crystal; symmetry; case; theory; energy relative to the unstrained structure [meV/atom]; longitudinal stress in uniaxial tension (+) or compression (−) [GPa]
SnSi2; C2/m; -1% uniaxial strain along [001]; MACE-MPA-0 (machine-learned potential); 0.610; -0.805